## Al(N(CH3)2)3 adsorbed on Al-terminated RuAl(100) precovered with 22.3 Ru per nm², in-plane cell area 1.61 nm²
optB88-vdW//rev-vdW-DF2 results
remark: the same calculation in rev-vdW-DF2 missed its lab check on clean surfaces; the program warned about an electronic state; the search may have missed a lower arrangement of the layer
adsorption energy (negative if bound): -4.48 eV
change in adsorption energy from the clean surface (positive if weaker): -1.42 eV

## aniline adsorbed on Ge(111), with one Cl on each top Ge atom, coverage 0.80 per nm², intact
RPBE-D3//r2SCAN+rVV10 results
remark: not checked against measurements
adsorption energy (negative if bound): -0.39 eV

## SiHCl3 adsorbed on fluorinated anatase TiO2(101), with 5.2 terminal F and 5.2 bridging F per nm², coverage 0.86 per nm², intact
rev-vdW-DF2//r2SCAN+rVV10 results
remark: not checked against measurements
adsorption energy (negative if bound): -0.27 eV

## H2 adsorbed on the mixed aluminum/scandium-terminated (111) face of Al3Sc already covered with 8.6 chlorine atoms per square nanometer, in-plane cell area 1.16 nm²
r2SCAN+rVV10//rev-vdW-DF2 results
remark: the same calculation in rev-vdW-DF2 missed its lab check on clean surfaces
adsorption energy (negative if bound): -0.05 eV

## Al(C2H5)2(EtCp) adsorbed on Al-terminated NiAl(100)
r2SCAN+rVV10//rev-vdW-DF2 results
remark: the same calculation in rev-vdW-DF2 missed its lab check; an adsorbate's ring lies on the surface, and has nearly left its metal; some starts fell apart, so it may be short-lived
adsorption energy (negative if bound): -3.04 eV
formation energy (against Al(s), CH4(g) and H2(g)): 7.90 eV

## SiMe2(NMe2)2 adsorbed on fluorinated bixbyite Y2O3(111), with 3.1 bridging F per nm², 0.52 intact molecules per nm²
ωB97M-V//r2SCAN+rVV10 results
remark: not checked against measurements
adsorption energy (negative if bound): -1.48 eV

## SiMe3(NMe2) adsorbed on α-quartz SiO2(0001) with 9.7 F per nm², 0.70 intact molecules per nm²
RPBE-D3//r2SCAN+rVV10 results
remark: not checked against measurements
adsorption energy (negative if bound): -0.10 eV

## Ir(C5H7O2)3 adsorbed on H-modified Ir(211) (5.5 H adatoms per nm²), 1.82 nm² cell, acac: acetylacetonate
r2SCAN+rVV10//rev-vdW-DF2 results
remark: the same calculation in rev-vdW-DF2 missed its lab check on clean surfaces
adsorption energy (negative if bound): -2.72 eV
change in adsorption energy from the clean surface (positive if weaker): 1.26 eV

## H2O on CH2CHCH2/Ru(0001) at a precoverage of 2.9 CH2CHCH2/nm², in-plane cell area 1.02 nm²
rev-vdW-DF2 results
remark: this method missed its lab check on clean surfaces
adsorption energy (negative if bound): -0.45 eV

## CF2/α-Al2O3(0001), hydroxylated (terminal OH: 5.1 nm⁻², bridging OH: 5.1 nm⁻²), 0.73 intact molecules per nm²
rev-vdW-DF2//r2SCAN+rVV10 results
remark: not checked against measurements; at best metastable, as a reacted form is lower in r2SCAN+rVV10; a bond of the surface opens
adsorption energy (negative if bound): -1.01 eV

## MeOH adsorbed on AlN(10-10), with one OH on each top Al and one H on each top N, 1.08 intact molecules per nm²
rev-vdW-DF2//r2SCAN+rVV10 results
remark: not checked against measurements; the surface is metastable, as it has a lower form
adsorption energy (negative if bound): -0.63 eV

## HCOOH adsorbed on hydroxylated monoclinic HfO2(001) with 7.6 × 10¹⁴ bridging OH per cm², 0.95 intact molecules per nm²
rev-vdW-DF2//r2SCAN+rVV10 results
remark: not checked against measurements; at best metastable, as a reacted form is lower in r2SCAN+rVV10
adsorption energy (negative if bound): -1.10 eV